Sr2Bi2O2Se3 (C2/m), +3% biaxial strain in the (001) plane | MS-PBEl | computed energy gap: 1.23 eV
chromium manganese arsenide (CrMnAs2) (Pmn2_1, No. 31) | PBEsol+DMFT | computed energy gap: 0.00 eV